First-principles data

reaction TiCpCl3(g) + 2 SiCl4(g) + 13 H2(g) → TiSi2(s) + 5 CH4(g) + 11 HCl(g)
functional: rev-vdW-DF2
remark: this method missed its lab check, putting depositions too far uphill
reaction energy without zero-point or thermal corrections: 3.09 eV
ΔG_rxn (200 °C, each gas at 1 bar): 3.42 eV
ΔG_rxn (300 °C, each gas at 1 bar): 3.25 eV
ΔG_rxn (400 °C, each gas at 1 bar): 3.11 eV